At the PBEsol level, Ti₂PtNiGe₂ in R3m, rhombohedral (uniaxial [0001] strain of +1%) shows an energy relative to the unstrained structure of 1.121 meV/atom and a uniaxial stress (tension positive) of 2.243 GPa.
At the r2SCAN level, CaTlSbBr2Cl4 in C2 (+1.5% uniaxial strain along [001]) shows an energy relative to the unstrained structure of 0.213 meV/atom and a uniaxial stress (tension positive) of 0.131 GPa.
At the LDA level, Ag₂CdGeTe₂Se₂ in C2, monoclinic (under biaxial strain of +1.5% in the (100) plane, other dimensions fixed) shows an energy relative to the unstrained structure of 3.505 meV/atom and an average in-plane stress (tensile positive) of 1.353 GPa.
At the PBEsol+D3(BJ) level, Ga2TeS in P63mc (+1.6% biaxial strain in the (0001) plane) shows an energy relative to the unstrained structure of 3.694 meV/atom and an average in-plane stress (tensile positive) of 1.502 GPa.
According to LDA, BAl4As4Sb in I-4m2 (+3% shear strain between [100] and [001]) has an energy relative to the unstrained structure of 3.196 meV/atom and a shear stress of 1.588 GPa.
According to PET-MAD-S 1.6 (machine-learned potential), YN in P63/mmc (+3% shear strain between [1-100] and [11-20]) has an energy relative to the unstrained structure of 0.972 meV/atom and a shear stress of 0.634 GPa.
According to MS0, cubic pyrochlore calcium pyrotantalate (uniaxial [111] strain of -4.5%) has an energy relative to the unstrained structure of 24.92 meV/atom and a uniaxial stress (tension positive) of -13.29 GPa.
According to r2SCAN, Y₂CS in R3m, rhombohedral (-1.5% (11-20) biaxial strain) has an energy relative to the unstrained structure of 6.649 meV/atom and an average in-plane stress (tensile positive) of -3.721 GPa.
At the PET-OMat-S (machine-learned potential) level, Na2Ga2OSe3 in C2 (-1% uniaxial strain along [010]) shows an energy relative to the unstrained structure of 0.270 meV/atom and a uniaxial stress (tension positive) of -0.368 GPa.
At the GAM level, antiperovskite Ca3SnO in Pm-3m (-4.5% uniaxial strain along [111]) shows an energy relative to the unstrained structure of 18.25 meV/atom and a uniaxial stress (tension positive) of -5.428 GPa.
At the PBEsol level, ScInW2N6 in Pm (-3% biaxial strain in the (100) plane) shows an energy relative to the unstrained structure of 16.59 meV/atom and an average in-plane stress (tensile positive) of -6.233 GPa.
At the r2SCAN+D3(BJ) level, HfZrS₄ in P2/m, monoclinic (uniaxial [010] strain of -1%) shows an energy relative to the unstrained structure of 1.009 meV/atom and a uniaxial stress (tension positive) of -1.431 GPa.